* scandium-doped Hf0.5Zr0.5O2 in the polar Pca2_1 phase, Sc on 12.5% of cation sites with compensating V_O on 3.12% of O sites, (111)-oriented film, ε = +2% (biaxial), one Hf14Zr14Sc4O62 special quasirandom structure, monodomain, x1 along the long cell axis, x3 along P referenced to fluorite: r2SCAN+rVV10 (remark: not checked against measurements; the polar phase is strongly distorted; functionals disagree widely) piezoelectric modulus d33,f of a laterally clamped film along the surface normal 8.93 pm/V
* Mg and Ta co-doped wurtzite AlN (16.7% and 8.33% of cation sites, respectively), (0001) thin film under +2% biaxial strain, one quasirandom Al36Mg8Ta4N48 supercell, monodomain state: r2SCAN (remark: the same calculation in r2SCAN+rVV10 missed its lab check) piezoelectric modulus d33,f of a laterally clamped film along the surface normal 10.06 pm/V
* Zn and Si co-doped wurtzite AlN (8.33% and 8.33% of cation sites, respectively), (0001) thin film under -3% biaxial strain, one quasirandom Al40Zn4Si4N48 supercell, monodomain state: LDA (remark: the same calculation in r2SCAN+rVV10 missed its lab check) piezoelectric modulus d33,f of a laterally clamped film along the surface normal 2.27 pm/V
* Zn and Hf co-doped wurtzite AlN (8.33% and 8.33% of cation sites, respectively), (0001) thin film under -3% biaxial strain, one quasirandom Al40Zn4Hf4N48 supercell, monodomain state: LDA (remark: the same calculation in r2SCAN+rVV10 missed its lab check) piezoelectric modulus d33,f of a laterally clamped film along the surface normal 3.51 pm/V
* Hf0.5Zr0.5O2:Ce (Pca2₁, Ce on 12.5% of cation sites), (001)-oriented film, ε = +2% (biaxial), one Hf14Zr14Ce4O64 special quasirandom structure, monodomain, x1 along the long cell axis, x3 along P referenced to fluorite: LDA (remark: not checked against measurements) piezoelectric modulus d33,f of a laterally clamped film along the surface normal -6.92 pm/V
* Gd-doped wurtzite GaN with Gd on 33.3% of cation sites, (0001) thin film under +1% biaxial strain, one quasirandom Ga32Gd16N48 supercell, monodomain state: LDA (remark: the same calculation in r2SCAN+rVV10 missed its lab check) piezoelectric modulus d33,f of a laterally clamped film along the surface normal 8.85 pm/V
* B-doped wurtzite AlN with B on 16.7% of cation sites, (0001) thin film under 0% biaxial strain, one quasirandom Al40B8N48 supercell, monodomain state: r2SCAN+rVV10 (remark: this method missed its lab check) piezoelectric modulus d33,f of a laterally clamped film along the surface normal 2.93 pm/V
* Sc-doped wurtzite GaN with Sc on 33.3% of cation sites, (0001) thin film under +1% biaxial strain, one quasirandom Ga32Sc16N48 supercell, monodomain state: r2SCAN (remark: the same calculation in r2SCAN+rVV10 missed its lab check) piezoelectric modulus d33,f of a laterally clamped film along the surface normal 9.33 pm/V
* Hf0.5Zr0.5O2:Si (Pca2₁, Si on 6.25% of cation sites), (001)-oriented film, ε = -2% (biaxial), one Hf15Zr15Si2O64 special quasirandom structure, monodomain, x1 along the long cell axis, x3 along P referenced to fluorite: LDA (remark: not checked against measurements) piezoelectric modulus d33,f of a laterally clamped film along the surface normal -3.52 pm/V
* calcium-doped ZrO2 in the polar Pca2_1 phase, Ca on 3.12% of cation sites with compensating V_O on 1.56% of O sites, (111)-oriented film, ε = -2% (biaxial), one Zr31CaO63 special quasirandom structure, monodomain, x1 along the long cell axis, x3 along P referenced to fluorite: r2SCAN+rVV10 (remark: not checked against measurements) piezoelectric modulus d33,f of a laterally clamped film along the surface normal -4.39 pm/V
* Mg-doped wurtzite ZnO with Mg on 16.7% of cation sites, (0001) thin film under -2% biaxial strain, one quasirandom Zn40Mg8O48 supercell, monodomain state: r2SCAN (remark: the same calculation in r2SCAN+rVV10 missed its lab check) piezoelectric modulus d33,f of a laterally clamped film along the surface normal 4.21 pm/V
* polar orthorhombic (Pca21) HfO2, (001) film at -3% biaxial strain, single domain, axis 1 the long one and 3 along the polarization as counted from fluorite: LDA (remark: not checked against measurements) piezoelectric modulus d33,f of a laterally clamped film along the surface normal -1.35 pm/V
* lanthanum-doped ZrO2 in the polar Pca2_1 phase, La on 6.25% of cation sites with compensating V_O on 1.56% of O sites, (111)-oriented film, ε = -1% (biaxial), one Zr30La2O63 special quasirandom structure, monodomain, x1 along the long cell axis, x3 along P referenced to fluorite: r2SCAN (remark: not checked against measurements) piezoelectric modulus d33,f of a laterally clamped film along the surface normal -5.97 pm/V
* B-doped wurtzite Al0.67Sc0.33N with B on 16.7% of cation sites, (0001) thin film under 0% biaxial strain, one quasirandom Al24Sc16B8N48 supercell, monodomain state: r2SCAN (remark: the same calculation in r2SCAN+rVV10 missed its lab check) piezoelectric modulus d33,f of a laterally clamped film along the surface normal 11.50 pm/V
* Mg and Hf co-doped wurtzite AlN (8.33% and 8.33% of cation sites, respectively), (0001) thin film under -1% biaxial strain, one quasirandom Al40Mg4Hf4N48 supercell, monodomain state: LDA (remark: the same calculation in r2SCAN+rVV10 missed its lab check) piezoelectric modulus d33,f of a laterally clamped film along the surface normal 5.74 pm/V
* In-doped wurtzite GaN with In on 16.7% of cation sites, (0001) thin film under +2% biaxial strain, one quasirandom Ga40In8N48 supercell, monodomain state: r2SCAN+rVV10 (remark: this method missed its lab check) piezoelectric modulus d33,f of a laterally clamped film along the surface normal 3.57 pm/V
* polar orthorhombic (Pca21) HfO2 with Sr on 3.12% of the cation sites and compensating vacancies on 1.56% of the O sites, (001) film at +1% biaxial strain, one quasi-random Hf31SrO63 cell, single domain, axis 1 the long one and 3 along the polarization as counted from fluorite: r2SCAN+rVV10 (remark: not checked against measurements) piezoelectric modulus d33,f of a laterally clamped film along the surface normal -4.54 pm/V
* scandium-doped ZrO2 in the polar Pca2_1 phase, Sc on 6.25% of cation sites with compensating V_O on 1.56% of O sites, (111)-oriented film, ε = -2% (biaxial), one Zr30Sc2O63 special quasirandom structure, monodomain, x1 along the long cell axis, x3 along P referenced to fluorite: r2SCAN+rVV10 (remark: not checked against measurements) piezoelectric modulus d33,f of a laterally clamped film along the surface normal -3.05 pm/V
* orthorhombic Pca2₁ Hf0.5Zr0.5O2, (111)-oriented film, ε = 0% (biaxial), one Hf16Zr16O64 special quasirandom structure, monodomain, x1 along the long cell axis, x3 along P referenced to fluorite: r2SCAN (remark: not checked against measurements) piezoelectric modulus d33,f of a laterally clamped film along the surface normal -2.38 pm/V
* wurtzite Al0.75Sc0.25N with Y on 16.7% of the cation sites, (0001) film at +3% biaxial strain, one quasi-random Al28Sc12Y8N48 cell, single domain: LDA (remark: the same calculation in r2SCAN+rVV10 missed its lab check) piezoelectric modulus d33,f of a laterally clamped film along the surface normal 32.46 pm/V
* Zn and Hf co-doped wurtzite AlN (16.7% and 16.7% of cation sites, respectively), (0001) thin film under -1% biaxial strain, one quasirandom Al32Zn8Hf8N48 supercell, monodomain state: r2SCAN+rVV10 (remark: this method missed its lab check) piezoelectric modulus d33,f of a laterally clamped film along the surface normal 6.41 pm/V
* wurtzite Al0.67Sc0.33N with Y on 8.33% of the cation sites, (0001) film at +2% biaxial strain, one quasi-random Al28Sc16Y4N48 cell, single domain: PBEsol (remark: the same calculation in r2SCAN+rVV10 missed its lab check) piezoelectric modulus d33,f of a laterally clamped film along the surface normal 28.09 pm/V
* w-Al0.75Sc0.25N with 6.25% Zr and 2.08% compensating vacancies on the cation sublattice, (0001) thin film under -2% biaxial strain, one quasirandom Al32Sc12Zr3N48 supercell, monodomain state: r2SCAN+rVV10 (remark: this method missed its lab check) piezoelectric modulus d33,f of a laterally clamped film along the surface normal 9.14 pm/V
* gadolinium-doped ZrO2 in the polar Pca2_1 phase, Gd on 6.25% of cation sites with compensating V_O on 1.56% of O sites, (001)-oriented film, ε = +2% (biaxial), one Zr30Gd2O63 special quasirandom structure, monodomain, x1 along the long cell axis, x3 along P referenced to fluorite: r2SCAN+rVV10 (remark: not checked against measurements) piezoelectric modulus d33,f of a laterally clamped film along the surface normal -5.55 pm/V
* ZrO2:Ce (Pca2₁, Ce on 12.5% of cation sites), (111)-oriented film, ε = +2% (biaxial), one Zr28Ce4O64 special quasirandom structure, monodomain, x1 along the long cell axis, x3 along P referenced to fluorite: LDA (remark: not checked against measurements) piezoelectric modulus d33,f of a laterally clamped film along the surface normal 0.42 pm/V
* polar orthorhombic HfO2 (S.G. 29, Pca21), 1.56% O site vacancies, uncompensated, Hf32O63 supercell, -2% biaxial strain in the (001) film plane, monodomain, long axis in direction 1 and fluorite-referenced polarization in direction 3: PBEsol (remark: not checked against measurements) piezoelectric modulus d33,f of a laterally clamped film along the surface normal -2.19 pm/V
* Zn and Ti co-doped wurtzite GaN (8.33% and 8.33% of cation sites, respectively), (0001) thin film under +2% biaxial strain, one quasirandom Ga40Zn4Ti4N48 supercell, monodomain state: r2SCAN (remark: the same calculation in r2SCAN+rVV10 missed its lab check) piezoelectric modulus d33,f of a laterally clamped film along the surface normal 3.71 pm/V
* w-AlN with 6.25% Si and 2.08% compensating vacancies on the cation sublattice, (0001) thin film under +2% biaxial strain, one quasirandom Al44Si3N48 supercell, monodomain state: r2SCAN (remark: the same calculation in r2SCAN+rVV10 missed its lab check) piezoelectric modulus d33,f of a laterally clamped film along the surface normal 5.84 pm/V
* N-substituted o-HfO2 (Pca2₁, polar) with N on 3.12% of anion sites and compensating vacancies on 1.56% of O sites, Hf32O61N2 supercell, +2% biaxial strain in the (111) film plane, monodomain, long axis in direction 1 and fluorite-referenced polarization in direction 3: PBEsol (remark: not checked against measurements) piezoelectric modulus d33,f of a laterally clamped film along the surface normal -0.44 pm/V
* HfO2:Ti (Pca2₁, Ti on 6.25% of cation sites), (001)-oriented film, ε = -2% (biaxial), one Hf30Ti2O64 special quasirandom structure, monodomain, x1 along the long cell axis, x3 along P referenced to fluorite: r2SCAN (remark: not checked against measurements) piezoelectric modulus d33,f of a laterally clamped film along the surface normal -1.47 pm/V
* Mg-doped wurtzite ZnO with Mg on 66.7% of cation sites, (0001) thin film under -3% biaxial strain, one quasirandom Mg32Zn16O48 supercell, monodomain state: PBEsol (remark: the same calculation in r2SCAN+rVV10 missed its lab check) piezoelectric modulus d33,f of a laterally clamped film along the surface normal 4.88 pm/V
* yttrium-doped Hf0.5Zr0.5O2 in the polar Pca2_1 phase, Y on 12.5% of cation sites with compensating V_O on 3.12% of O sites, (001)-oriented film, ε = +2% (biaxial), one Hf14Zr14Y4O62 special quasirandom structure, monodomain, x1 along the long cell axis, x3 along P referenced to fluorite: LDA (remark: not checked against measurements) piezoelectric modulus d33,f of a laterally clamped film along the surface normal -4.01 pm/V